GaAu2TiLa in #119 by HISS -> computed energy band gap 0.00 eV